tetragonal Rb4PuO5 (No. 87) was studied in r2SCAN meta-GGA, where its hole effective mass along c equals 17 m_0.
AgPdIrO4 (Imma) was studied in r2SCAN meta-GGA, where its EFG asymmetry (Ag) equals 0.29, its principal component of the electric field gradient at the iridium site equals 26.7 ×10²¹ V/m², its EFG asymmetry (Ir) equals 0.80, its magnitude of e²qQ/h at the Ir site equals 527 MHz and its highest Ir NQR frequency equals 291 MHz.